{"compound": "Ba2RhNi2", "space_group": "R-3m", "method": "PBEsol+SOC", "electronic DOS in a window of about ±0.2 eV centered on the Fermi energy [states/eV per atom]": 0.824}
{"compound": "FeNbP (010) surface", "space_group": "Pnma, #62", "system": "3.6 Å slab", "method": "DFT (LDA)", "electronic DOS in a window of about ±0.2 eV centered on the Fermi energy [states/eV per atom]": 1.091, "spin polarisation near the Fermi level [%]": -21.68, "maximum local spin moment [Bohr magnetons]": 0.598}
{"compound": "CuAgSb (001) surface", "space_group": "I4/mmm, #139", "system": "12.6 Å slab", "method": "DFT (LDA)", "electronic DOS in a window of about ±0.2 eV centered on the Fermi energy [states/eV per atom]": 0.393}
{"compound": "Al5Cu4Co (100) surface", "space_group": "C2/m, #12", "system": "10.0 Å slab", "method": "hybrid DFT (HSE06)", "remark": "doubtful", "electronic DOS in a window of about ±0.2 eV centered on the Fermi energy [states/eV per atom]": 0.324}
{"compound": "MgZrPtAg", "space_group": "F-43m", "system": "(110) surface, 7.0 Å film", "method": "DFT-PBEsol", "electronic DOS in a window of about ±0.2 eV centered on the Fermi energy [states/eV per atom]": 0.688}
{"compound": "TaSiTe", "space_group": "P4/nmm, #129", "system": "atomically thin sheet, 2-layer stack", "method": "rVV10", "electronic DOS in a window of about ±0.2 eV centered on the Fermi energy [states/eV per atom]": 0.437}
{"compound": "GdPdSb2", "space_group": "P4/nmm", "system": "(101) surface, 8.0 Å film", "method": "DFT (r2SCAN)", "electronic DOS in a window of about ±0.2 eV centered on the Fermi energy [states/eV per atom]": 0.576, "spin polarisation near the Fermi level [%]": -1.67, "maximum local spin moment [Bohr magnetons]": 6.825}
{"compound": "NbTi (110) surface", "space_group": "Pm-3m, #221", "system": "4.6 Å slab", "method": "DFT-PBEsol", "electronic DOS in a window of about ±0.2 eV centered on the Fermi energy [states/eV per atom]": 1.618}